Calculated properties

Mg₂AgAl (space group P6₃/mmc, no. 194) / TPSS / density of states within about 0.2 eV of the Fermi level: 0.297 states/eV per atom
Cu₃SbTe₄ (space group Fmm2, no. 42), I4̄2m site ordering / v2-sregTM / density of states within about 0.4 eV of the Fermi level: 0.379 states/eV per atom
Pt₅Se₆Te₄ (space group P3̄m1, no. 164), -0.75% uniaxial deformation along [11̄00] / r2SCAN+D3(BJ) / mean transverse strain: 0.435 %
SiBiSe₃ (space group R3̄, no. 148) / optPBE-vdW / hole mass (harmonic mean over directions): 0.510 m_e
Ge₂SeS₃ (space group Pmc2₁, no. 26) / LAK (remark: doubtful: so small a gap may close between the k-points) / median energy of the optical transitions: 3.889 eV
Sn₂GeS₆ (space group R3̄, no. 148), pressurized to 2 GPa / HSE / calculated smallest direct gap: 2.138 eV
MnFe₆ (space group C2/m, no. 12) / GGA-PBEsol (remark: not the ground state; doubtful) / lattice constant a: 10.56 Å / lattice constant b: 2.412 Å / lattice constant c: 5.927 Å / density: 9.260 g/cm³ / mean distance to the nearest neighbour: 2.409 Å / β of the conventional cell: 112.1 °
Ba2Pt2Pd2Sb3 (space group I-4m2) / DFT-LDA (remark: doubtful: it includes the strain energy of another functional's geometry) / formation energy: -0.74 eV/atom
Ga₂CrTeO₈ (space group Cmmm, no. 65), in the In₂CrTeO₈ lattice / r²SCAN / mean distance to the nearest neighbour: 1.986 Å / mean distance from the Ga site to its 6 nearest neighbours: 2.084 Å
Zr₂Ti₅C₃N₄ (space group R3m, no. 160), under biaxial strain of +2.4% in the (0001) plane, other dimensions fixed / TASK / density of states within about 0.4 eV of the Fermi level: 0.311 states/eV per atom
Sr3Zn4Si2 (space group C2/m), +0.75% biaxial strain in the (001) plane / r²SCAN / longest distance from Sr to its first shell of neighbours: 3.462 Å / strain normal to the (001) plane: -0.402 %
Cu₇Cd (space group Fm3̄m, no. 225), +1.5% uniaxial deformation along [001] / LAK / density of states within about 0.2 eV of the Fermi level: 0.298 states/eV per atom
La₆GdSe₈ (space group Fm3̄m, no. 225) / PET-OMat-S (machine-learned potential) (remark: without LO-TO splitting) / highest zone-center phonon frequency: 176 cm-1
Rb₂Al₂Se₃S (space group P1, no. 1), pressurized to 4 GPa / HSE / lattice constant a: 5.802 Å / lattice constant b: 6.669 Å / lattice constant c: 6.727 Å / density: 3.857 g/cm³ / mean distance to the nearest neighbour: 2.564 Å / shortest distance from Al to its first shell of neighbours: 2.229 Å
VCo₂Pb (space group Fm3̄m, no. 225) / WC / density of states within about 0.2 eV of the Fermi level: 1.150 states/eV per atom / mean Fermi velocity: 1.382 10⁵ m/s / spin polarisation near the Fermi level: 62.08 % / largest spin moment on one atom: 1.001 μB
Hf₄Si₂CN (space group P3̄m1, no. 164) / HSE / formation energy: -0.99 eV/atom